r2SCAN meta-GGA predicts that an Au_Cu center in stannite Cu2HgSnSe4 (I-42m, no. 121) (1 in every 8 substituted) has an a-axis lattice constant of 5.899 Å, a cell parameter along the c axis of 11.52 Å, an average distance from the dopant site to its 4 nearest neighbors of 2.588 Å and a volume change per atom of 1.473 %.

r2SCAN meta-GGA gives TiSi7C8 (Cm, no. 8) an a-axis lattice constant of 21.12 Å, a cell length b of 3.103 Å and a cell parameter along the c axis of 5.387 Å.

r2SCAN meta-GGA gives MoAlN2 (P3m1, no. 156) an a-axis lattice constant of 2.994 Å, a cell parameter along the c axis of 5.733 Å, a D_calc of 5.633 g/cc, a mean nearest-neighbour (NN) spacing of 1.905 Å and a smallest interatomic separation of 1.841 Å.

r2SCAN meta-GGA predicts that a Co_Si center in Mn5Si3-type Zr5Si3 (P6_3/mcm, no. 193) (1 in every 12 substituted) has an a-axis lattice constant of 7.975 Å, a cell parameter along the c axis of 5.588 Å, an average distance from the dopant site to its 11 nearest neighbors of 2.901 Å and a volume change per atom of -0.310 %.

r2SCAN meta-GGA gives Fe substituting for Nb in Nb3S4 (P63/m) (8.33% Fe) an a-axis lattice constant of 9.631 Å, a cell parameter along the c axis of 3.398 Å, an average distance from the dopant site to its 8 nearest neighbors of 2.601 Å and a volume change per atom of 0.066 %.

r2SCAN meta-GGA gives a Li_Ga center (3-fold site) in MoGa3 (P4_2/mnm, no. 136) (1 in every 24 substituted) an a-axis lattice constant of 6.497 Å, a cell parameter along the c axis of 7.322 Å, an average distance from the dopant site to its 3 nearest neighbors of 2.817 Å and a volume change per atom of -0.283 %.

r2SCAN meta-GGA gives a P_S center (5-fold site) in CaScCuS3 (Cmcm, no. 63) (1 in every 18 substituted) an a-axis lattice constant of 3.732 Å, a cell length b of 12.57 Å, a cell parameter along the c axis of 9.781 Å, a ⟨dNN⟩ at the dopant site of 2.263 Å and a volume change per atom of 0.760 %.

r2SCAN meta-GGA gives a Ge_Ga center in ordered In0.5Ga0.5BAs2 (P1, no. 1) (1 in every 4 substituted) an a-axis lattice constant of 3.709 Å, a cell length b of 6.426 Å, a cell parameter along the c axis of 6.765 Å, an average distance from the dopant site to its 4 nearest neighbors of 2.508 Å and a volume change per atom of 0.438 %.

r2SCAN meta-GGA gives a Pd_Rh center in NbRhPtCu (I-4m2, no. 119) (1 in every 8 substituted) an a-axis lattice constant of 3.932 Å, a cell parameter along the c axis of 7.505 Å, an average distance from the dopant site to its 12 nearest neighbors of 2.750 Å and a volume change per atom of 0.215 %.

r2SCAN meta-GGA predicts that a Cu_Ni center (site 2 of 2) in TiWNi2Si2 (P2_1/m, no. 11) (1 in every 8 substituted) has an a-axis lattice constant of 6.100 Å, a cell length b of 3.618 Å, a cell parameter along the c axis of 6.951 Å, an average distance from the dopant site to its 4 nearest neighbors of 2.322 Å and a volume change per atom of 0.520 %.

r2SCAN meta-GGA gives a Pd_Ir center (13-fold site) in Ti2Ir6B (P4/mmm, no. 123) (1 in every 24 substituted) an a-axis lattice constant of 3.998 Å, a cell parameter along the c axis of 7.792 Å, a ⟨dNN⟩ at the dopant site of 2.019 Å and a volume change per atom of 0.194 %.

r2SCAN meta-GGA predicts that Ga5AlAs2Sb4 (Pm, no. 6) has an a-axis lattice constant of 7.329 Å, a cell length b of 4.233 Å and a cell parameter along the c axis of 10.36 Å.

r2SCAN+D3(BJ) gives SnHgSe2 (R3m) an a-axis lattice constant of 4.172 Å and a cell parameter along the c axis of 23.97 Å.

r2SCAN meta-GGA predicts that an Au_Rh center (14-fold site) in Sc3RhPt3 (R-3, no. 148) (1 in every 4 substituted) has an a-axis lattice constant of 12.28 Å, a cell parameter along the c axis of 5.557 Å, an average distance from the dopant site to its 14 nearest neighbors of 2.994 Å and a volume change per atom of 0.752 %.

r2SCAN meta-GGA gives Hf2Zr5MoC4N4 (Fmm2, no. 42) (near configuration) an a-axis lattice constant of 9.157 Å, a cell length b of 13.02 Å, a cell parameter along the c axis of 13.04 Å and a minimum Mo–Mo separation of 2.952 Å.

r2SCAN meta-GGA gives a Si_Al center in MnAlF5 (Cmcm, no. 63) (1 in every 6 substituted) an a-axis lattice constant of 3.595 Å, a cell length b of 9.919 Å, a cell parameter along the c axis of 9.487 Å, an average distance from the dopant site to its 6 nearest neighbors of 1.694 Å and a volume change per atom of 0.416 %.